Calculated properties

compound  space group  case  method  theoretical band gap [eV]  experimental value
CoPd<sub>7</sub>Ga<sub>4</sub>  P2<sub>1</sub>/m  -  r2SCAN  0.00  -
α-bismuth trioxide  P2<sub>1</sub>/c  -  DD-r²SCANH with spin-orbit coupling  3.51  band gap 2.8 eV (α, monoclinic)
tetragonal SnHg2Sc  #139  -  HSE06  0.00  -
KTaO2  P63/mmc  -  HSE06  2.04  -
AgSc<sub>2</sub>O<sub>2</sub>(PO<sub>4</sub>)  P4<sub>2</sub>/mcm  -  r²SCAN+rVV10  2.32  -
Y<sub>2</sub>Zn<sub>2</sub>TaN<sub>5</sub>  Cm  -  r2SCAN  1.16  -
LiHfPtAl  F-43m  -  HSE06  1.81  -
BeSnAsP  Cc  -  HSE06  1.39  -
BaMn3FeF11  R3c  -  HSE06  2.13  -
NaAuHfO<sub>3</sub>  Pmma  -  r2SCAN  2.07  -
Fe16Al4Ge3O32  P1  -  HSE06  0.95  -
Te2S4  C2/m  -  HSE06  2.08  -
MgBe3TiB3P3O18  P-6c2  -  HSE06  4.46  -
Ca<sub>4</sub>NiO<sub>5</sub>  P-3m1  -  r²SCAN+U  2.98  -
ZrGe<sub>7</sub>  Imma  -  r2SCAN  0.00  -
InGeTe3  P-31m  start: r²SCAN  GW (G0W0@r²SCAN)  1.15  -